According to PBEsol, the TiMo(100) surface (Pmmn, orthorhombic) (d_slab = 11.1 Å) has a surface energy of 2.48 J m-2. According to r2SCAN+SOC, the MgHfZrPd(110) surface (P4mm, tetragonal) (d_slab = 11.5 Å) (remark: doubtful: it includes the strain energy of another functional's geometry) has a surface energy of 1.66 J m-2. At the PBEsol level, the La4YSn3(101) surface (I4/mcm, tetragonal) (d_slab = 5.6 Å) shows a surface energy of 0.95 J m-2. According to r2SCAN+SOC, the (001) surface of TaCu (P4/nmm) (15.1 Å film) (remark: doubtful: it includes the strain energy of another functional's geometry) has a surface energy of 3.38 J m-2. According to rev-vdW-DF2, the ZrTiPdIn(110) surface (P4mm, tetragonal) (d_slab = 12.8 Å) (remark: doubtful: it includes the strain energy of another functional's geometry) has a surface energy of 1.54 J m-2. According to r²SCAN, the (001) face of BaSiO3 (barium metasilicate) (P212121, orthorhombic) (d_slab = 18.7 Å) has a surface energy of 0.48 J m-2. According to HSE06, the CaNiSb2(100) surface (P4/nmm, tetragonal) (d_slab = 10.8 Å) (remark: doubtful: it includes the strain energy of another functional's geometry) has a surface energy of 0.76 J m-2. At the r²SCAN level, the Ca2Pt2GaSn3(010) surface (Cm, monoclinic) (d_slab = 10.9 Å) shows a surface energy of 0.93 J m-2. According to PET-MAD-S 1.6 (machine-learned potential), the (001) surface of TaRh2 (Cmcm) (9.7 Å film) has a surface energy of 2.65 J m-2. At the HISS+SOC level, the PbTe2(001) surface (Pnnm, orthorhombic) (d_slab = 11.8 Å) (remark: doubtful: it includes the strain energy of another functional's geometry) shows a surface energy of 0.20 J m-2. At the optPBE-vdW level, the RuRh2Pt6(010) surface (C2/m, monoclinic) (d_slab = 3.9 Å) (remark: doubtful: it includes the strain energy of another functional's geometry) shows a surface energy of 2.17 J m-2. At the PBEsol level, the (100) surface of YFeSi (P4/nmm) (6.0 Å film) shows a surface energy of 1.89 J m-2. According to r2SCAN+D3(BJ)-ATM, the SrCuGe(110) surface (I41md, tetragonal) (d_slab = 12.1 Å) has a surface energy of 1.02 J m-2. At the r2SCAN+rVV10 level, the (11-20) surface of Fe2Co3Ni2 (R3m) (3.7 Å film) (remark: doubtful: it includes the strain energy of another functional's geometry) shows a surface energy of 2.72 J m-2. According to MACE-MPA-0+D3(BJ) (machine-learned potential), the Bi3AsSe3(010) surface (P21/m, monoclinic) (d_slab = 6.3 Å) has a surface energy of 0.66 J m-2. According to PET-OMat-S (machine-learned potential), the B4P2AsSb(11-20) surface (R3m, rhombohedral) (d_slab = 6.7 Å) has a surface energy of 1.26 J m-2. According to vdW-DF2, the CuAl2AsSe2(100) surface (I-4m2, tetragonal) (d_slab = 3.9 Å) (remark: doubtful: it includes the strain energy of another functional's geometry) has a surface energy of 0.44 J m-2. According to r²SCAN, the CsNaCd2Sb2(11-20) surface (P-3m1, trigonal) (d_slab = 12.1 Å) has a surface energy of 0.30 J m-2. According to r2SCAN+rVV10, the (110) surface of Sc2RhZn (Fm-3m) (4.6 Å film) has a surface energy of 1.49 J m-2. At the r²SCAN level, the (100) surface of Ba3In2Ge2 (Immm) (4.5 Å film) shows a surface energy of 0.61 J m-2. At the WC level, the Mg5Zr4(101) surface (I4/mmm, tetragonal) (d_slab = 7.6 Å) (remark: doubtful: it includes the strain energy of another functional's geometry) shows a surface energy of 1.55 J m-2. At the LDA level, the VPd5(100) surface (Cmmm, orthorhombic) (d_slab = 5.8 Å) (remark: doubtful: it includes the strain energy of another functional's geometry) shows a surface energy of 2.40 J m-2. At the SCAN level, the LiRhS2(10-10) surface (P-3m1, trigonal) (d_slab = 9.3 Å) (remark: doubtful: it includes the strain energy of another functional's geometry) shows a surface energy of 1.02 J m-2. According to PET-OMat-S (machine-learned potential), the (100) surface of CaZn2AlSi (Imm2) (12.0 Å film) has a surface energy of 0.88 J m-2. At the PBEsol level, the (11-20) surface of Rb2NaRhCl6 (P-3m1) (10.4 Å film) shows a surface energy of 0.16 J m-2. According to AM05, the (101) surface of W4Rh5Zn (P4/mmm) (8.2 Å film) (remark: doubtful: it includes the strain energy of another functional's geometry) has a surface energy of 3.33 J m-2. According to HSE06, the VSn2(0001) surface (P6422, hexagonal) (d_slab = 4.9 Å) (remark: doubtful: it includes the strain energy of another functional's geometry) has a surface energy of 0.47 J m-2. At the r²SCAN level, the BaSrPd2P2(11-20) surface (P-3m1, trigonal) (d_slab = 4.1 Å) shows a surface energy of 0.89 J m-2. According to mBEEF, the MgScNi(001) surface (Cmcm, orthorhombic) (d_slab = 3.8 Å) (remark: doubtful: it includes the strain energy of another functional's geometry) has a surface energy of 1.30 J m-2. According to r²SCAN, the WCo2Ni(100) surface (I4/mmm, tetragonal) (d_slab = 3.6 Å) has a surface energy of 3.34 J m-2. According to HSE06, the VMnAl2(110) surface (F-43m, cubic) (d_slab = 8.3 Å) (remark: doubtful: it includes the strain energy of another functional's geometry) has a surface energy of -0.64 J m-2. According to rev-vdW-DF2, the CsPdBr3(010) surface (C2/m, monoclinic) (d_slab = 10.7 Å) (remark: doubtful: it includes the strain energy of another functional's geometry) has a surface energy of 0.13 J m-2.